When NpCu4Al8 (I4/mmm) (+4.5% biaxial strain in the (001) plane, other dimensions held) is calculated with DFT-PBEsol, the spin polarization near the Fermi level is 54.26 % and the mean in-plane stress σ∥ (positive = tensile) is 9.910 GPa.

We ran DFT-PBEsol on Cu₃MnO₄ (Cmmm) and found that its crystallographic density Dx is 6.529 g/cc, its ⟨dNN⟩ is 1.893 angstrom, its a is 5.782 angstrom, its cell length b is 7.314 angstrom, its lattice constant c is 7.447 angstrom and its ⟨d⟩ from the Cu site to its 6 NNs is 2.315 angstrom.

When Ba₃Mg₃CdAu₄ (Cm) is calculated with DFT-r2SCAN, the mean density of states in a window of roughly ±0.4 eV centred on EF is 0.528 states/eV per atom.

When KNaPH (P3m1) (+3% strain applied along the [11-20] axis) is calculated with DFT (LDA), the calculated minimum direct band gap is 1.104 eV.

We ran DFT-PBEsol on Ti₂GaC MAX phase (P6₃/mmc) (+1.2% strain applied along the [0001] axis) and found that its mean density of states in a window of roughly ±0.2 eV centred on EF is 0.335 states/eV per atom, its strain energy Es is 1.449 meV atom⁻¹ and its uniaxial stress (tension positive) is 3.072 GPa.

When Rb₂LiCrI₆ (P-3m1) is calculated with PBEsol+DMFT, the largest lasting magnetic moment of any d shell in the paramagnetic regime is 3.373 μ_B and the largest equal-time local magnetic moment of any d shell is 3.554 μ_B.

When C₈H₆N₂O₂Te₄ (P-1) (-1% (010) biaxial strain) is calculated with HSE06+D3(BJ), the calculated band gap is 0.00 eV.

When Cs4Ca2Cl4IBr3 (Amm2) (+1% uniaxial strain along [010]) is calculated with DFT-PBEsol, the V/N is 37.4 Å³/atom.

We ran DFT-PBEsol on HfTaAl (P6₃/mmc) and found that its lowest optical phonon frequency at Γ (imaginary shown as negative) is 75.42 cm-1.

When unstrained Pt0.5Ni0.5 (alloy, disordered fcc, Fm-3m) is measured, the band gap is 0 eV (a metal, no gap). We ran DFT-PBEsol on CuAu-type NiPt (+2.4% (100) biaxial strain, out-of-plane dimension fixed) and found that its calculated band gap is 0.00 eV.

When TaMoSSe₃ (P-3m1) (pressure: 8 GPa) is calculated with rVV10, the V/N is 19.1 Å³/atom.

We ran DFT-r2SCAN on HfNb3In2 (P1) (-2% biaxial strain in the (001) plane) and found that its calculated band gap is 0.00 eV.